Calculated properties

- HfCo2Si2 (space group I4/mmm), Fe_{Si}, 1-in-10 replacement: r²SCAN+rVV10 density of states within about 0.4 eV of the Fermi level 0.531 states/eV per atom
- GdCo2Si2 (space group I4/mmm), neutral Co-on-Gd antisite, 40-atom cell: r²SCAN density of states within about 0.4 eV of the Fermi level 0.496 states/eV per atom, spin polarisation near the Fermi level 7.09 %, net spin moment of the cell 6.625 μB, largest spin moment on one atom 7.169 μB
- Al12RhRu (space group Amm2), neutral v_{Rh}, supercell size: 56 atoms: HSE06 density of states within about 0.4 eV of the Fermi level 0.275 states/eV per atom
- Sn16Ga2Ag9 (space group Cm), small pair separation: r²SCAN density of states within about 0.4 eV of the Fermi level 0.377 states/eV per atom
- Pt2SnHfSe8 (space group P-1), Sb_{Sn}, 1-in-4 replacement: rVV10 density of states within about 0.4 eV of the Fermi level 0.247 states/eV per atom
- TiBr2I (space group Cmcm): r²SCAN+rVV10 density of states within about 0.4 eV of the Fermi level 0.647 states/eV per atom, largest spin moment on one atom 0.107 μB
- ordered Hf0.75Zr0.25N (space group R3m), neutral v_{Zr}, supercell size: 32 atoms: PBEsol density of states within about 0.4 eV of the Fermi level 0.328 states/eV per atom
- TiNbAl2 (space group P4/mmm), Ta substituting for Nb, 1 in 8: optPBE-vdW density of states within about 0.4 eV of the Fermi level 0.636 states/eV per atom
- CaMg2Rh (space group Pnma): PBEsol density of states within about 0.4 eV of the Fermi level 0.504 states/eV per atom, shear modulus (Hill average) 24.95 GPa, Young's modulus (Hill average) 65.33 GPa, Poisson's ratio (Hill average) 0.309, longitudinal speed of sound in a polycrystal 4.930 km/s, transverse speed of sound in a polycrystal 2.590 km/s
- Al6VTa (space group P4/mmm): PBEsol density of states within about 0.4 eV of the Fermi level 0.244 states/eV per atom, shear modulus (Hill average) 107.5 GPa, Young's modulus (Hill average) 254.4 GPa, elastic constant C11 250.3 GPa, elastic constant C12 100.3 GPa, elastic constant C13 54.79 GPa
- SnAl8Sr9Si18 (space group C2/m), dopants on mutually distant sites: HSE06 density of states within about 0.4 eV of the Fermi level 0.155 states/eV per atom
- SiC (space group C2), Ga substituting for Si (site 2 of 3), 1 in 15: PBEsol density of states within about 0.4 eV of the Fermi level 0.175 states/eV per atom
- AlCu2Pt2 (space group R-3m), Pd_{Pt}, 1-in-14 replacement: PBEsol density of states within about 0.4 eV of the Fermi level 0.587 states/eV per atom
- VPd3 (space group Pm-3m), Pb substituting for V, 1 in 8: HSEsol (remark: not the ground state; doubtful: the run may have ended in a false, metastable or unconverged electronic or spin state) density of states within about 0.4 eV of the Fermi level 0.421 states/eV per atom, spin polarisation near the Fermi level 26.44 %, net spin moment of the cell 12.09 μB, largest spin moment on one atom 2.034 μB
- AcMoGeO6 (space group P312), neutral Ge interstitial, 27-atom cell: r²SCAN (remark: doubtful) density of states within about 0.4 eV of the Fermi level 0.128 states/eV per atom, spin polarisation near the Fermi level 28.09 %, net spin moment of the cell 2.975 μB, largest spin moment on one atom 1.579 μB
- CsCl-type RuV, Nb_{V}, 1-in-16 replacement: r²SCAN+SOC density of states within about 0.4 eV of the Fermi level 1.425 states/eV per atom